Computed values

* layer of O atoms adsorbed on the Pd(111) surface, 5.0 O atoms/nm²: RPBE on rescaled rev-vdW-DF2 geometries (remark: the same calculation in rev-vdW-DF2 missed its lab check on pure metals) reaction energy per O atom for H2O(g) → O* + H2(g), negative if exothermic 1.40 eV
* atomic O adsorbed as a layer on the Si-terminated (10-12) face of TaSi2, 9.8 O atoms/nm²: BEEF-vdW on rescaled rev-vdW-DF2 geometries (remark: the same calculation in rev-vdW-DF2 missed its lab check on pure metals; metastable, as a structure with one of the layer's atoms under the surface lies lower) reaction energy per O atom for H2O(g) → O* + H2(g), negative if exothermic -1.35 eV
* layer of O atoms adsorbed on the Pt(111) surface, 14.8 O atoms/nm²: BEEF-vdW on rescaled rev-vdW-DF2 geometries (remark: the same calculation in rev-vdW-DF2 missed its lab check on pure metals; metastable, as a structure with a displaced host atom lies over 1 eV lower) reaction energy per O atom for H2O(g) → O* + H2(g), negative if exothermic 2.21 eV